Pt2LaSi2 (P4/nmm, tetragonal) by r²SCAN+rVV10 -> modulus of rigidity (G) 58 GPa, Young modulus 155 GPa
WTbSrKO6(210) (F-43m, cubic) by r2SCAN meta-GGA -> specific surface energy 1.25 J m-2
Mg3SrO4(110) (Pm-3m, cubic) by r2SCAN meta-GGA (remark: perhaps lowered by a distortion) -> specific surface energy 1.19 J m-2
AlAu2Ag5(010) (Pbam, orthorhombic) by r2SCAN meta-GGA -> specific surface energy 1.07 J m-2
MnMoTeO6 (P21212) by r²SCAN+U+rVV10 -> compression modulus 67 GPa
HfLa2Se5 (Pnma, orthorhombic) by r2SCAN meta-GGA -> E_form -2.05 eV per atom
U7Ba7O24 (P1, triclinic) by r²SCAN+U (remark: the crystal is unstable) -> energy cost of O2 loss 7.67 eV per molecule
Ba7SrNb4V4O24 (I-42m) by HSE06 hybrid DFT -> E_form -3.00 eV per atom